First-principles data

transition-state theory on optB88-vdW//r2SCAN+rVV10 run on amorphous HfO2 film surface with an areal OH density of 6.7/nm², reaction O-H* + Mo(cht)(CO)3 → O-Mo(CO)3(cht·H)* (Mo(cht)(CO)3 = tricarbonyl(cycloheptatriene)molybdenum), 1.19 nm² periodic slab, gas held at 10 Pa (remark: r2SCAN+rVV10 missed its lab check on sticking probabilities; a higher saddle may lie on the way; a lower path may exist; one patch of a glass that a learned potential made; the product can fall back, so it assumes a further step that takes 1 s; with estimated vibrations) finished: lg(r_net / s⁻¹) per site, competing pathways excluded, T = 150 °C = -8.2, lg(r_net / s⁻¹) per site, competing pathways excluded, T = 250 °C = -9.5, lg(r_net / s⁻¹) per site, competing pathways excluded, T = 350 °C = -10.5, lg(r_net / s⁻¹) per site, competing pathways excluded, T = 450 °C = -11.3